{"formula": "SiGe", "sg": "Imm2", "xc": "r2SCAN+rVV10", "theoretical largest energy gap near the Fermi level [eV]": 0.525, "theoretical HOMO-LUMO energy gap ΔE_HL [eV]": 0.525, "experiment": "Si0.5Ge0.5 (alloy, amorphous): optical gap 1.43 eV (film, hydrogenated a-Si,Ge:H, about 50 at.% Ge, magnetron sputtered, Tauc plot)"}
{"formula": "NbSi2C3", "sg": "P3m1", "case": "N(C) defect (next to 1 Nb and 3 Si), 1 in 12", "xc": "PBEsol", "DOS within ~0.4 eV of E_F [states/eV per atom]": 0.366}
{"formula": "SnSi2", "sg": "P3m1", "case": "(11-20) surface plane, 8.2 Å film, hydrogen-capped", "xc": "HSE06@PBE", "E_vac − E_CBM [eV]": 3.21}
{"formula": "AlPO4", "sg": "P2_1", "xc": "WC", "theoretical minimum vertical band gap [eV]": 5.492}
{"formula": "YSc6AlN8", "sg": "C2/m", "case": "V(N)^{0} defect (next to 1 Al, 4 Sc and 1 Y), 32-atom cell", "xc": "PBE", "average outward breathing displacement of the defect's nearest neighbours [Å]": 0.087, "largest displacement of a host atom [Å]": 0.099}
{"formula": "M'-LuTaO4", "case": "(0 1 0) surface plane, 10.8 Å film", "xc": "PBE", "remark": "doubtful: it includes the strain energy of another functional's geometry", "surface energy [J m⁻²]": 0.55}
{"formula": "Hf2CN", "sg": "C2/m", "xc": "r2SCAN", "DOS within ~0.4 eV of E_F [states/eV per atom]": 0.239}
{"formula": "shandite Ni3Sn2S2", "case": "As(Sn) defect (8-fold site), 25% As", "xc": "revTPSS", "DOS within ~0.4 eV of E_F [states/eV per atom]": 0.452}
{"formula": "InGaScAlO6", "sg": "R3", "xc": "PBEsol", "atomic volume [Å³/atom]": 10.6}
{"formula": "Fe8PbSbAs2", "sg": "I4mm", "xc": "PBE", "DOS within ~0.4 eV of E_F [states/eV per atom]": 0.869, "spin polarization around the Fermi energy [%]": -23.95, "max. atomic spin moment m_s [Bohr magnetons]": 2.493}
{"formula": "Ca3BN3", "sg": "P4/mmm", "case": "(110) surface, 10.1 Å film", "xc": "LDA", "remark": "doubtful: it includes the strain energy of another functional's geometry", "surface energy [J m⁻²]": 0.79}
{"formula": "Sn2GeSi9", "sg": "P31m", "xc": "r2SCAN", "average electron effective mass [m_e]": 0.29}
{"formula": "Al2SeS", "case": "neutral Al vacancy (next to 1 Al and 3 Se) in a sheet, 36-atom cell", "xc": "PBEsol", "remark": "doubtful", "E_vac − E_F [eV]": 5.50}
{"formula": "ZnCdHfGeO6", "sg": "R3", "xc": "PBE", "enthalpy of formation [eV/atom]": -1.99}
{"formula": "InAl2P2As", "sg": "P3m1", "case": "V(As)^{0} defect, 24-atom cell, from the pure elements", "xc": "PBEsol", "remark": "doubtful", "ΔE_f [eV]": 1.89}
{"formula": "ZrHfSiO6", "sg": "P2", "xc": "PBEsol", "atomic volume [Å³/atom]": 20.7}